Simulation summary

DFT-PBE gives Cu substituting for Co in Co (Fm-3m) (1 in 27) a DOS near EF (about ±0.4 eV) of 1.081 states/eV per atom, a spin polarization P close to the Fermi level of -70.41 %, a net spin magnetic moment per cell of 43.39 Bohr magnetons and a maximum site-projected spin moment of 1.757 Bohr magnetons.

DFT-PBE gives cubic Sr2ScTaO6 (Fm-3m) a conduction-band effective mass of 0.57 m0.

EAM (force field) predicts that the (010) surface of WMo2 (C2/m) (4.4 Å film) has a surface energy σ of 2.31 J/m^2.

DFT-PBEsol gives the (11-20) trigonal PdTeSe surface (P3m1) (d_slab = 5.9 Å) an E_vac − EF of 4.99 eV.